DFT results

Sn3Y5 (space group P63/mcm), As(Sn) defect, 1 of 12 replaced; DFT-r2SCAN; electronic density of states near the Fermi level (within about 0.4 eV): 0.598 states/eV per atom
FeRuSi (space group Cmcm), Co(Fe) defect, 25% Co doping; TM; electronic density of states near the Fermi level (within about 0.4 eV): 0.804 states/eV per atom; spin polarisation in the vicinity of the Fermi level: -19.56 %; total magnetization of the cell: 8.005 Bohr magnetons; maximum site-projected spin moment: 2.035 Bohr magnetons
B8 AlAs, substitutional bismuth impurity at the aluminum site, 12.5% Bi doping; DFT-r2SCAN; electronic density of states near the Fermi level (within about 0.4 eV): 0.180 states/eV per atom
BaZn2Bi2 (space group I4/mmm), P substituting for Bi, 25% P; DFT-r2SCAN (remark: doubtful); electronic density of states near the Fermi level (within about 0.4 eV): 0.261 states/eV per atom
Si2CGe (space group Pmc21), neutral V(C) defect (site 2 of 2), supercell of 32 atoms; DFT-HSE06; electronic density of states near the Fermi level (within about 0.4 eV): 0.127 states/eV per atom
MnNi6Sb (space group P-6m2), Ag substituting for Ni (site 2 of 2), 1 in 18; DFT-HSE06 (remark: not the ground state); electronic density of states near the Fermi level (within about 0.4 eV): 0.299 states/eV per atom; spin polarisation in the vicinity of the Fermi level: -21.06 %; total magnetization of the cell: 22.16 Bohr magnetons; maximum site-projected spin moment: 4.095 Bohr magnetons
Ni5PdFe4Mn2 (space group P2/m), Co(Mn) defect, 1 of 4 replaced; DFT-HSE06; electronic density of states near the Fermi level (within about 0.4 eV): 0.359 states/eV per atom; spin polarisation in the vicinity of the Fermi level: -38.55 %; total magnetization of the cell: 44.93 Bohr magnetons; maximum site-projected spin moment: 3.864 Bohr magnetons
Pt3RhBa8 (space group R-3m); DFT-PBEsol; electronic density of states near the Fermi level (within about 0.4 eV): 0.582 states/eV per atom